CaAu4Al in No. 63 / r2SCAN / L* value: 91 / CIELAB a*: -1 / b* (CIELAB color): 4 / C*: 5
Ca3Si2O6(OH)2·2H2O in Cc / r2SCAN / average atomic basin volume of calcium from Bader analysis: 12.0 Å3 / average atomic basin volume of hydrogen from Bader analysis: 1.5 Å3 / average atomic basin volume of silicon from Bader analysis: 2.8 Å3 / average atomic basin volume of oxygen from Bader analysis: 16.3 Å3
PaFe3B in No. 221 / r2SCAN / small-sphere absorption in water over the 400–700 nm range: 7.7 μm²/μm³ / small-sphere absorption in water over the 700–1350 nm range: 3.2 μm²/μm³
NaCoTiSe3 in No. 11 / r2SCAN / conduction-band effective mass: 0.97 mₑ
TiRhSi2 in No. 62 / r2SCAN / 11 component of the elastic stiffness tensor in Voigt notation: 322 GPa / 12 component of the elastic stiffness tensor in Voigt notation: 108 GPa / 13 component of the elastic stiffness tensor in Voigt notation: 87.8 GPa / 22 component of the elastic stiffness tensor in Voigt notation: 272 GPa / 23 component of the elastic stiffness tensor in Voigt notation: 114 GPa / 33 component of the elastic stiffness tensor in Voigt notation: 333 GPa
LaTaIr2Al in No. 119 / r2SCAN / small-sphere absorption in water over the 400–700 nm range: 14 μm²/μm³ / small-sphere absorption in water over the 700–1350 nm range: 6.1 μm²/μm³
In5SnBi2 in Pbam / r2SCAN+rVV10 / In 5s electron count per atom (filled states): 1.4 / centre of gravity of the occupied In 5s states with respect to the Fermi energy: -4.44 eV / In 5p electron count per atom (filled states): 1.6 / Sn 5s electron count per atom (filled states): 1.7 / centre of gravity of the occupied Sn 5s states with respect to the Fermi energy: -6.52 eV / Sn 5p electron count per atom (filled states): 2.2
HfO(SO4) in No. 62 / HSE06 / calculated E_g: 5.93 eV
Li2AsHS4 in No. 31 / HSE06 / calculated direct gap E_g^dir: 3.06 eV / calculated band gap with SOC: 2.82 eV
K2CuF4 in I4/mmm / r2SCAN / shortest Cu–F bond length: 1.92 Å / shortest K–F bond length: 2.62 Å
Pt3GeBi2 in No. 63 / r2SCAN / Pt 5d partial density of states at the Fermi level per eV per Pt atom: 0.26 / Ge 4s partial density of states at the Fermi level per eV per Ge atom: 0.093 / Ge 4p partial density of states at the Fermi level per eV per Ge atom: 0.25 / Bi 6s partial density of states at the Fermi level per eV per Bi atom: 0.050 / Bi 6p partial density of states at the Fermi level per eV per Bi atom: 0.39
La6Sb3Te2Se in No. 12 / r2SCAN+rVV10 / ρλ product along the least favorable axis: 28.7 ×10⁻¹⁶ Ω m²